Computed values

DFT-PBEsol predicts that Al at the Σ3 (112)[1-10] symmetric tilt grain boundary (coherent twin) in bcc Mo (1.37 solute atoms per nm²) (remark: the same calculation in r2SCAN missed its lab check; the solute's site lies off the boundary plane) has a solute segregation energy from its most stable site in bulk Mo to the most favourable segregation site (negative for exothermic segregation) of 0.01 eV.